Computed values

LDA gives TiS (11-20) (space group P-6m2, hexagonal) (11.3-Å-thick slab) (remark: doubtful: it includes the strain energy of another functional's geometry) a surface formation energy of 2.1 J m⁻².
LDA predicts that InCuNa2P2 (001) (space group P-4m2, tetragonal) (21.3-Å-thick slab) (remark: doubtful: it includes the strain energy of another functional's geometry) has a surface formation energy of 0.3 J m⁻².
LDA gives the (110) surface of ScAlN2 (space group P4/mmm) (6.4 Å film) (remark: doubtful: it includes the strain energy of another functional's geometry) a surface formation energy of 1.4 J m⁻².
PET-OMat-S+D3(BJ) (machine-learned potential) predicts that SnTiSr2O6 (100) (space group I4/m, tetragonal) (11.2-Å-thick slab) has a surface formation energy of 1.3 J m⁻².
GGA-PBEsol predicts that β-SrSi2 (110) (4.7-Å-thick slab) has a surface formation energy of 0.7 J m⁻².
PET-OMat-S (machine-learned potential) predicts that FeCo (010) (space group Cmmm, orthorhombic) (4.0-Å-thick slab) has a surface formation energy of 2.3 J m⁻².
LDA predicts that Ta2O5 (010) (space group Cmmm, orthorhombic) (19.5-Å-thick slab) (remark: doubtful: it includes the strain energy of another functional's geometry) has a surface formation energy of 0.9 J m⁻².
PET-MAD-S 1.6 (machine-learned potential) predicts that PbSbAsO6 (11-20) (space group P312, trigonal) (5.2-Å-thick slab) has a surface formation energy of 0.7 J m⁻².
GGA-PBEsol gives the (10-10) surface of ZrN (space group P63/mmc) (11.0 Å film) a surface formation energy of 2.4 J m⁻².
SCAN predicts that the (100) surface of NbNO (space group I41md) (3.9 Å film) (remark: doubtful: it includes the strain energy of another functional's geometry) has a surface formation energy of 0.7 J m⁻².
PET-OMAD-S (machine-learned potential) gives Ta3CN2 (010) (space group Amm2, orthorhombic) (4.6-Å-thick slab) a surface formation energy of 3.1 J m⁻².
r²SCAN gives the (100) surface of CoNiSi4 (space group C2/m) (6.2 Å film) (remark: doubtful: it includes the strain energy of another functional's geometry) a surface formation energy of 1.5 J m⁻².